Task: estimate the BEEF-vdW result for Pb<sub>2</sub>GaIn<sub>9</sub> (P4/mmm) (+1.5% isotropic strain within the (010) plane).
Answer: D(E) averaged from about 0.4 eV below to about 0.4 eV above E<sub>F</sub> 0.507 states/eV per atom and half-trace of the in-plane stress tensor (compression negative) 0.870 GPa